Calculated properties

Ni2CuGa2 [#127] by r²SCAN => compression modulus 159 GPa
Y3Mg2Au4 [#38] by r²SCAN => imaginary part of the dielectric constant due to interband transitions at 0.5 eV 90, imaginary part of the dielectric constant due to interband transitions at 0.75 eV 46, imaginary part of the dielectric constant due to interband transitions at 1 eV 31, imaginary part of the dielectric constant due to interband transitions at 1.25 eV 23, imaginary part of the dielectric constant due to interband transitions at 1.5 eV 17, imaginary part of the dielectric constant due to interband transitions at 2 eV 17